First-principles data

A defect pair of a La substitutional on Hf and a F substitutional on O in monoclinic HfO₂ (charge +1, spin 1/2, on the O site with 3 Hf at a mean 2.08 Å, about C1 symmetry) was studied in DD-PBE0 on HSE06 geometries, where its N↑ − N↓ summed over all F atoms equals 0.00 electrons, its N↑ − N↓ summed over all Hf atoms equals -0.03 electrons, its N↑ − N↓ summed over all La atoms equals 0.03 electrons and its N↑ − N↓ summed over all O atoms equals 1.00 electrons. Within PBEsol on HSE06 geometries, a defect pair of a Zn substitutional on Ga and a F substitutional on O in beta-Ga₂O₃ (C2/m) (charge +1, spin 1/2, on the Ga site with 4 O at a mean 1.84 Å and the O site with 3 Ga at a mean 1.91 Å, about C1 symmetry) is found to have a N↑ − N↓ summed over all F atoms of 0.00 electrons, a N↑ − N↓ summed over all Ga atoms of -0.02 electrons, a N↑ − N↓ summed over all O atoms of 1.01 electrons and a N↑ − N↓ summed over all Zn atoms of 0.01 electrons.